| compound | case | theory | remark | result |
|---|---|---|---|---|
| gas-phase reaction [ZnMe(SH)]2 → 2 ZnMe(SH) | - | a collision-limit estimate on ωB97M-V//PBE0-D3(BJ) | not checked against measurements | log10 of the upper limit to the high-pressure-limit rate constant (s⁻¹) at 200 °C 10.2; log10 of the upper limit to the high-pressure-limit rate constant (s⁻¹) at 300 °C 11.6; log10 of the upper limit to the high-pressure-limit rate constant (s⁻¹) at 400 °C 12.6 |
| reaction CH3C(O)NCH2* + O* → CH3C(O)NCH* + OH* on the Ir(111) surface | - | RPBE//rev-vdW-DF2 | not checked against measurements | energy of reaction with all species adsorbed separately 0.45 eV |
| reaction Ru(C6H6)(chd)* → Ru(cyclo[CCHCHCHCHCH])(chd)* + H* on Ru(0001) precovered with 1.3 C6H6 per nm² | 1.59 nm² cell, chd: 1,3-cyclohexadiene | RPBE//rev-vdW-DF2 | the barrier may be too high, as the path starts above the reactants' lowest state; any barrier to entering the layer is left out | apparent activation barrier, referenced to the gas-phase reactant 1.29 eV |
| baddeleyite-type HfO2 | Ni_{i}, charge +3, spin 1/2, about C1 symmetry, nucleus: O with 4 Hf at 2.15 to 2.27 Å, 2.62 Å from the atom with the most spin | r2SCAN on HSE06 geometries | - | ¹⁷O NQCC -2.16 MHz; spin density integrated over the atom's Voronoi cell 0.068 electrons |
| Sc-substituted wurtzite GaN (50% cation-site substitution) | (0001) film at +3% biaxial strain, one quasi-random Ga24Sc24N48 cell | LDA | not checked against measurements | √(C33^D/ρ) 6.82 km s⁻¹ |
| transition state in the aqueous cleavage of the Si-N bond of SiH-NH at a corner of the cage Si4(NH)6, whose other corners bear H (a cluster model of silicon nitride) by H3PO4 | 3 further explicit waters, etchant at 1 mol/L, direct path with no adduct; at this point: Si-O forms, Si-N breaks and 3 H transfers | ωB97M-V/SMD//B3LYP-D4 | - | WBI(Si–N_leaving) 0.37; q_IAO(central Si) 1.47 e; net atomic charge of the leaving N from IAO population analysis -0.96 e; forming-bond Si–O Wiberg index 0.42 |
| reaction HfN* → Hf* + N* on Hf/N-terminated HfN(100) | - | rev-vdW-DF2 | this method missed its lab check; the program warned about an electronic state | reaction barrier measured from the adsorbed reactant 3.21 eV |
| amorphous In-Ga-Zn oxide (In:Ga:Zn = 1:3:2) | Ga atom (bonded to 5 O; 2.63 Å from the defect) at interstitial H (charge +1; as a hydroxyl; nearest metals Zn at 2.4 Å, Zn at 2.5 Å, In at 2.6 Å, Ga at 2.6 Å and In at 2.7 Å) | LAK on r2SCAN geometries | such values missed their lab check; a learned potential made the glass | ⁷¹Ga quadrupolar coupling constant C_Q -8.6 MHz |
| Si | V_{Si}-In_{Si} pair, charge -2, spin 1/2, about C2h symmetry, nucleus: Si with 4 Si at 2.35 to 2.36 Å, 3.92 Å from the atom with the most spin, mean of 4 alike | PBEsol on HSE06 geometries | - | spin density integrated over the atom's Voronoi cell 0.012 electrons |
| the aqueous cleavage of the Si-Cl bond of SiCl2(OH)-Cl by HF2⁻ | 3 further explicit waters, etchant at 1 mol/L, associative path | ωB97M-V/SMD//B3LYP-D4 | this method missed its lab check | electronic energy of the entrance-channel complex relative to the separated-reactant asymptote -37.7 kJ mol⁻¹; electronic energy of the first transition state (Si–F bond formation with hydrogen transfer) with respect to the isolated reactants -31.9 kJ mol⁻¹; E_elec rel. to isolated reactants (INT, adduct) -89.7 kJ mol⁻¹; electronic energy of TS2 (Si-Cl bond cleavage) relative to the separated reactants -78.9 kJ mol⁻¹; electronic energy of the product complex relative to the isolated reactants -147.6 kJ mol⁻¹ |
| gas-phase dissociative ionization e⁻ + Ta(NEt)Cl3 → Ta(NEt)Cl2 + Cl⁺ + 2 e⁻ | - | B2GP-PLYP-D3(BJ)//ωB97X-D3(BJ) | not checked against measurements | thermochemical reaction threshold ΔE(0 K) 17.88 eV |
| gaseous Ga(iPr)2 | name: diisopropylgallium | ωB97M-V//ωB97X-D3(BJ) | - | Ga 4p character of the orbital vacated on vertical ionization 43 %; C 2p character of the orbital vacated on vertical ionization 22 %; Ga 4s character of the orbital vacated on vertical ionization 19 %; H 1s character of the orbital vacated on vertical ionization 6 %; weight of the vertical-ionisation hole orbital outside the span of the occupied free-atom shells 6 %; rms radius of the hole orbital for vertical ionization 2.0 Å |